otherwise clean Si(001)-(2×1) surface whose top layer is Ge, reaction SbH* → Sb* + H* (decomposition of an adsorbed fragment; the group's H moves to a surface Ge atom that is two bonds from its site) bridging the two atoms of one dimer (Ge and Ge), 2.36 nm² cell
functional: r²SCAN+rVV10
TS bond length of the new H-Ge bond: 1.64 Å
saddle-point distance R(Sb···H) of the bond broken in the reaction: 2.53 Å
lower limit for the imaginary reaction-coordinate frequency of the activated complex: 434 cm^-1